First-principles data

The F_O–Hᵢ center in monoclinic hafnium(IV) oxide (O site type: 3 × Hf at mean 2.08 Å, spin polarization 0 μB at q = +2 and 1 μB at q = +1) was studied in HISS (remark: one charge is never the lowest (negative U); the pair isn't bound at some charges; from an extrapolated curve; such values missed their lab check), where its E_rel (q = +1, from the q = +2 geometry) equals 1.05 eV and its mean number of phonons emitted (Huang–Rhys factor) on relaxing in charge state +1 from the charge +2 geometry equals 28.
Within DFT-r2SCAN, the Se_O defect in indium gallium zinc oxide (P2/m) (cations ordered, O site, first shell of 1 Ga + 3 In with mean distance 2.15 Å, m_tot = 1 μB at q = +1 and 0 μB at q = 0, metastable (not lowest-energy) state at q = +1) (remark: one charge is never the lowest (negative U); from an extrapolated curve; such values missed their lab check) is found to have an E_rel (q = +1, from the q = 0 geometry) of 0.52 eV and a mean number of phonons emitted (Huang–Rhys factor) on relaxing in charge state +1 from the charge 0 geometry of 17.
Within HISS, the Si_N–V_N center in beta-trisilicon tetranitride (P6₃/m) (N sites: CN = 3 to Si, d_avg = 1.74 Å, and CN = 3 to Si, d_avg = 1.74 Å, M = 1 μB (q = -1), 0 μB (q = -2)) (remark: one charge is never the lowest (negative U); such values missed their lab check) is found to have an E_rel (q = -1, from the q = -2 geometry) of 0.86 eV, a mean number of phonons emitted (Huang–Rhys factor) on relaxing in charge state -1 from the charge -2 geometry of 18, an effective phonon energy at charge -1, -1/-2 configuration coordinate of 40 meV, an E_rel (q = -2, from the q = -1 geometry) of 0.78 eV, a mean number of phonons emitted (Huang–Rhys factor) on relaxing in charge state -2 from the charge -1 geometry of 17 and an effective phonon energy at charge -2, -1/-2 configuration coordinate of 38 meV.
Within HISS, the Ptᵢ defect in alpha-quartz silicon(IV) oxide (P3₂21) (net magnetization 0 μB (q = 0), 1 μB (q = -1)) (remark: one charge is never the lowest (negative U); from an extrapolated curve; such values missed their lab check) is found to have an E_rel (q = -1, from the q = 0 geometry) of 2.37 eV.
Within DFT-HSE06, the Rh_Zn defect in wurtzite zinc monoxide (net magnetization 2 μB (q = +1), 3 μB (q = 0)) (remark: a lower electronic state was found; such values missed their lab check) is found to have an E_rel (q = +1, from the q = 0 geometry) of 1.24 eV.
Within HISS, the V_Si–V_Si center in c-elemental silicon (net magnetization 0 μB (q = 0), 1 μB (q = -1)) (remark: may be a broken-symmetry spin state; the spin is unsure; such values missed their lab check) is found to have an E_rel (q = 0, from the q = -1 geometry) of 0.24 eV, a mean number of phonons emitted (Huang–Rhys factor) on relaxing in charge state 0 from the charge -1 geometry of 16, an effective phonon energy at charge 0, 0/-1 configuration coordinate of 15 meV, an E_rel (q = -1, from the q = 0 geometry) of 0.23 eV, a mean number of phonons emitted (Huang–Rhys factor) on relaxing in charge state -1 from the charge 0 geometry of 17 and an effective phonon energy at charge -1, 0/-1 configuration coordinate of 14 meV.
The Pt_Si defect in zincblende SiGe (F-43m) (ordered alloy, total magnetic moment 2 μB for q = 0 and 1 μB for q = -1) was studied in HISS (remark: the same atoms are lower as another defect; the spin is unsure; a lower electronic state was found; such values missed their lab check), where its E_rel (q = 0, from the q = -1 geometry) equals 0.20 eV, its mean number of phonons emitted (Huang–Rhys factor) on relaxing in charge state 0 from the charge -1 geometry equals 15, its effective phonon energy at charge 0, 0/-1 configuration coordinate equals 13 meV, its E_rel (q = -1, from the q = 0 geometry) equals 0.17 eV, its mean number of phonons emitted (Huang–Rhys factor) on relaxing in charge state -1 from the charge 0 geometry equals 15 and its effective phonon energy at charge -1, 0/-1 configuration coordinate equals 12 meV.
Within DFT-r2SCAN, the Rhᵢ defect in 4H-carborundum (P6₃mc) (net magnetization 1 μB (q = +2), 2 μB (q = +1)) (remark: the spin is unsure; such values missed their lab check) is found to have an E_rel (q = +2, from the q = +1 geometry) of 0.40 eV, a mean number of phonons emitted (Huang–Rhys factor) on relaxing in charge state +2 from the charge +1 geometry of 7.7, an effective phonon energy at charge +2, +2/+1 configuration coordinate of 45 meV, an E_rel (q = +1, from the q = +2 geometry) of 0.37 eV, a mean number of phonons emitted (Huang–Rhys factor) on relaxing in charge state +1 from the charge +2 geometry of 7.6 and an effective phonon energy at charge +1, +2/+1 configuration coordinate of 41 meV.